| Crystal | Symmetry | Case | Method | Surface energy σ [J/m2] |
|---|---|---|---|---|
| Bi₂C₃N₆ | No. 167 | (112̄3) surface plane | r²SCAN | 0.27 |